Calculated properties

r²SCAN+D3(BJ) gives a neutral oxygen-site vacancy (site 1 of 4) in monoclinic HfSn3O8 (#3) (24-atom simulation cell, with respect to the elemental phases) a formation energy of 4.71 eV. PBEsol gives tin at the manganese position in tetragonal MnGaGe (#129) (sublattice concentration 1/8) a density of states within about 0.4 eV of the Fermi level of 0.619 states/eV per atom, a spin polarisation near the Fermi level of -32.70 %, a net spin moment of the cell of 9.26 μB and a largest spin moment on one atom of 2.068 μB. r2SCAN gives a (10-10) slab of trigonal V3Mo2Cr4 (#164) (film thickness 7.2 Å) a work function of 4.04 eV. HSE06 gives rhombohedral NaLuPo2 (#166) a volume of 33.2 Å³ per atom. r²SCAN+D3(BJ) gives MgCdZnSe3 (P63mc) a volume of 25.5 Å³ per atom. r2SCAN predicts that indium at the molybdenum position (site 2 of 2) in rhombohedral Mo2Si5C7 (#160) (In doping level: 25%) has a lattice constant a of 3.127 Å, a lattice constant c of 55.78 Å, a mean distance from the doped site to its 4 nearest neighbours of 2.198 Å and a change in volume per atom of 2.034 %. SCAN+rVV10 gives a (101) slab of tetragonal Cd2GeSe4 (#121) (film thickness 21.0 Å) a calculated band gap of 1.65 eV. vdW-DF predicts that bismuth at the silicon position in tetragonal Ca2GeSiN4 (#82) (sublattice concentration 1/4) has a net spin moment of the cell of 1 μB and a largest spin moment on one atom of 0.196 μB. LDA (VWN) gives monoclinic Te2AsPS (#12) a mean electron effective mass of 0.08 electron masses. mBEEF predicts that rhombohedral Li4SrAs2 (#166) has a calculated band gap of 1.48 eV. PET-OMAD-S (machine-learned potential) gives monoclinic AgSn2Bi (#11) (remark: without LO-TO splitting) a highest zone-center phonon frequency of 124 cm⁻¹. MACE-MPA-0 (machine-learned potential) gives S substituting for As in Cs3As (P63cm) (1 in 6) a substitution energy of -1.49 eV.